compound & system & functional & remark & result \\
\hline
amorphous Ga-Zn oxide (Ga:Zn = 2:1) & O vacancy holding one H (charge 0; as H on metal; the missing O was bonded to 2 Ga and 1 Zn; nearest metals Zn at 1.9 Å, Ga at 2.0 Å, Ga at 2.5 Å, Ga at 2.7 Å and Ga at 3.2 Å) & r²SCAN & not checked against measurements; a learned potential made the glass; this form is never the stable one in HSE06 & overall ESR hyperfine broadening from In, Ga and H nuclei (standard deviation σ) 130.0 mT; standard deviation of the complete electron paramagnetic resonance line shape from hyperfine coupling to all indium, gallium and hydrogen nuclei but the single largest contributor 3.0 mT; spin PR (fraction of the ~170-atom supercell) 0.027 \\
AlMe3 adsorbed on InP(100)-(2×2), ending in P dimers with one H each & coverage 0.72 × 10¹⁴ cm⁻², molecular state & RPBE-D3//r2SCAN+rVV10 & not checked against measurements; at best metastable, as a reacted form is lower in r2SCAN+rVV10 & adsorption energy relative to ½ Al2Me6 -0.60 eV \\
transition structure for gas-phase silyl-group transfer between TiBr$_4$ and SiH$_2$Cl$_2$ to form Ti(SiHCl$_2$)Br$_3$ and HBr & reaction path with spin multiplicity 1 & ωB97X-D3(BJ) & - & d(H–Br) of the forming bond 1.51 angstrom; MBO of the forming H–Br bond 0.64 \\
wz-AlN with a cation-site B concentration of 8.33% & (0001) film, +1% epitaxial strain, one Al$_{44}$B$_4$N$_{48}$ SQS supercell & r2SCAN+rVV10 & not checked against measurements & lattice constant a 3.092 angstrom; c-axis lattice constant 4.878 angstrom \\